With CCSD(T)//PBE0-D3(BJ), we obtain for the gas-phase reaction WBr5 + H2 → WHBr4 + HBr (remark: not checked against measurements; spin-orbit coupling is treated only roughly) a ΔrH(298 K) of 76.6 kJ/mol.
With PBE0-D3(BJ)//ωB97X-D3(BJ), we obtain for the vapor-phase conversion of IrF6 to Ir((CH3)3CNH)F5 by protonolysis with (CH3)3CNH2 (byproduct HF) (remark: the same calculation in ωB97M-V missed its lab check on transition metals' reaction enthalpies; spin-contaminated; strong spin-orbit coupling is left out) a reaction enthalpy ΔH_r (298 K) of -123.7 kJ/mol.
Calculations on the gas-phase reaction Sn(OEt)2 → Sn(OH)(OEt) + C2H4 with ωB97M-V//PBE0-D3(BJ) (remark: not checked against measurements) yield a ΔrH(298 K) of 53.1 kJ/mol, a ΔG_r at 298 K and 1 bar of 5 kJ/mol, a ΔG_r at 500 K and 1 bar of -29 kJ/mol and a ΔG_r at 700 K and 1 bar of -64 kJ/mol.
Calculations on the gas-phase reaction Mo(N(CH3)2)4 → Mo(CH3NCH2)(N(CH3)2)2 + HN(CH3)2 with r2SCAN+rVV10//PBE0-D3(BJ) (remark: not checked against measurements) yield a heat of reaction, ΔH, at 298 K of 142.7 kJ/mol.
With PW6B95-D3(BJ)//ωB97X-D3(BJ), we obtain for the gas-phase insertion reaction of SiCl2 with MoCl4 giving Mo(SiCl3)Cl3 (remark: the same calculation in ωB97M-V missed its lab check on transition metals' reaction enthalpies) a reaction enthalpy ΔH_r (298 K) of -157.7 kJ/mol.
With ωB97M(2)//PBE0-D3(BJ), we obtain for the gas-phase reaction Nb(NtBu)(NEt2)3 + SiH4 → Nb(NtBu)H(NEt2)2 + SiH3(NEt2) (remark: not checked against measurements) a ΔrH(298 K) of 49.7 kJ/mol.
Calculations on the gas-phase abstraction Rh(cod)Cp + OH → Rh(cyclo[CH2CH2CHCHCH2CHCHCH])Cp + H2O (cod: 1,5-cyclooctadiene) with PW6B95-D3(BJ)//ωB97X-D3(BJ) (remark: the same calculation in ωB97M-V missed its lab check on transition metals' reaction enthalpies) yield a reaction enthalpy ΔH_r (298 K) of -126.5 kJ/mol.
Calculations on gas-phase ligand exchange between SiBr4 and Al(CH3)2Cl to form SiBr3Cl and Al(CH3)2Br with PW6B95-D3(BJ)//ωB97X-D3(BJ) (remark: not checked against measurements) yield a reaction enthalpy ΔH_r (298 K) of -3.9 kJ/mol.